First-principles data

monoclinic hafnium dioxide [P2_1/c, #14], W_Hf-V_O, on the O site with 3 Hf neighbours at a mean 2.08 Å, net spin 1 μB at charge +3 and 2 μB at charge +2 by DD-r2SCAN (remark: the spin is unsure; the pair isn't bound at some charges; from an extrapolated curve; such barriers missed their lab check, and real ones can be far lower) → classical electron capture barrier at charge +3 from the configuration coordinate diagram 1.36 eV
Si (elemental silicon), Ge_Si-Fe_i, net spin 3 μB at charge +1 and 2 μB at charge 0 by DFT-r2SCAN (remark: the pair isn't bound at some charges; from an extrapolated curve; such barriers missed their lab check, and real ones can be far lower) → classical electron capture barrier at charge +1 from the configuration coordinate diagram 1.03 eV, classical barrier to hole trapping by the defect in charge state 0, from configuration-coordinate curves 0.03 eV
4H-carborundum [P6_3mc, #186], N_C-V_Si, on the hexagonal site of C and the quasi-cubic site of Si, net spin 1 μB at charge 0 and 2 μB at charge -1 by DFT-r2SCAN (remark: may be a broken-symmetry spin state; such barriers missed their lab check, and real ones can be far lower) → classical electron capture barrier at charge 0 from the configuration coordinate diagram 1.96 eV, non-radiative electron-capture barrier by Marcus theory, starting from charge state 0 1.82 eV, classical barrier to hole trapping by the defect in charge state -1, from configuration-coordinate curves 0.68 eV, Marcus hole-capture barrier, q = -1 0.64 eV